Calculated properties

With RPBE//rev-vdW-DF2, we obtain for the dissociation of BHN(C(CH3)(NCH3))(CH3)* into Me-amd* and BH* on Ru(0001) (Me-amd: N,N'-dimethylacetamidinate) (remark: not checked against measurements) a reaction energy for separately adsorbed reactants and products of 0.45 eV.
With rev-vdW-DF2, we obtain for the reaction MoO2* → MoO* + O* on Mo(110) (remark: this method puts whole depositions too far uphill) a reaction energy for separately adsorbed reactants and products of 0.02 eV.